Simulation summary

We ran r²SCAN ΔSCF on an In atom (with a share of the trapped electrons; neighbours O at 2.16, 2.20, 2.25 and 2.27 Å; nearest metal In at 2.78 Å; 1.99 Å from the defect) at an O vacancy holding one H (charge -1; as H on metal; the missing O was bonded to 3 In; nearest metals In at 1.8 Å, In at 2.0 Å, In at 2.5 Å, Zn at 2.6 Å and In at 3.6 Å) in amorphous In-Ga-Zn oxide (In:Ga:Zn = 3:1:1) (remark: not checked against measurements; a learned potential made the glass; metals trap two of the electrons, and in HSE06 such forms are almost never as stable as charge +1; without the cell's charged background, about 0.2 eV higher per unit of positive charge) and found that its XPS chemical shift ΔE_b of the In 3d level relative to its mean in the defect-free film is -0.31 eV.
When an In atom (bonded to 6 O; 3.01 Å from the defect) at interstitial H (charge +1; as a hydroxyl; nearest metals Zn at 2.3 Å, In at 2.4 Å, In at 2.5 Å, Zn at 2.6 Å and In at 3.0 Å) in In-Ga-Zn oxide (amorphous, 5:1:6 metal atomic ratio) is calculated with r²SCAN (remark: not checked against measurements; a learned potential made the glass; without the cell's charged background, about 0.2 eV higher per unit of positive charge; with the core hole its sign may differ), the initial-state In 1s core-level binding energy shift relative to the In average in the defect-free film is 0.00 eV and the initial-state indium 1s core-electron binding energy minus that of the same atom without the defect is 0.05 eV.
When a zinc substitutional (ZnTa) in body-centered cubic Ta is calculated with r²SCAN (remark: the same calculation in PBEsol missed its lab check), the principal value of the isotropic elastic dipole tensor, P (positive = expansive) is -4.2 eV.
When the aqueous cleavage of the Zr-N bond of Zr(OH)3-NHZr(OH)3 (a cluster model of the oxidised surface of a nitride of Zr) by H2O2 (keeping its O-O bond) (3 further explicit waters, etchant at 1 mol/L, a path on which the metal first binds the new group) is calculated with ωB97M-V/C-PCM//B3LYP-D4 (remark: this method missed its lab check; the change with temperature is unreliable; the metal has fewer neighbors than in many solids, so may react far more easily than its film; the metal may hold too few waters; ωB97M-V's barriers on metals are below measured ones; forms with a further bridge, which can be much lower, were left out), the log10 of the per-bond transition state theory rate in s⁻¹ at 80 °C in 1 M etchant is 1.9.